BEEF-vdW predicts that Cu6ZnCdSn4O12 (space group No. 107) has a DOS near E_F (about ±0.4 eV) of 0.390 states/eV per atom. HSEsol gives Mg3VRh4 (space group No. 166) a DOS near E_F (about ±0.4 eV) of 0.339 states/eV per atom. v2-sregTM predicts that a neutral Ir antisite on the Mg site in MgNb2Ir3 (space group No. 123) (24-atom supercell) has a DOS near E_F (about ±0.4 eV) of 0.911 states/eV per atom. PBEsol gives a neutral Sr antisite on the Ca site (site 2 of 2) in SrCa2YSe4 (space group No. 10) (32-atom supercell) a DOS near E_F (about ±0.4 eV) of 0.262 states/eV per atom. BEEF-vdW predicts that Pb replacing Pd (site 3 of 3) in HfPd3Te7Se (space group No. 156) (1 out of 9) has a DOS near E_F (about ±0.4 eV) of 0.430 states/eV per atom. HSE06 predicts that As substituting for Te in Pd7SnP2Te2 (space group I4/mmm) (1 in 4) (remark: doubtful: the average over energy may be far from the value at the Fermi level itself, and can even change the other way) has a DOS near E_F (about ±0.4 eV) of 0.296 states/eV per atom. SCAN+rVV10 gives a neutral Au vacancy defect (next to 3 Au, 2 Mg and 7 Pd) in Mg2Pd5Au5 (space group No. 12) (36-atom supercell) a DOS near E_F (about ±0.4 eV) of 0.420 states/eV per atom. PBEsol gives Bi substituting for Sn in SnGeSi3 (space group R-3m) (1 in 6) (remark: doubtful: it relaxed to a cell whose proportions differ from the given one's by over 8%) a DOS near E_F (about ±0.4 eV) of 0.182 states/eV per atom.